## Co₇Hf₄Ge₆ [#229], neutral vacancy on the Co sublattice (VCo) (4-fold site), 34-atom cell
PBE results
DOS within ~0.4 eV of EF: 0.531 states/eV per atom

## Ge₇C [#8], Al incorporated on the Ge sublattice (AlGe) (site 6 of 7), 7.14% Al
vdW-DF results
DOS within ~0.4 eV of EF: 0.178 states/eV per atom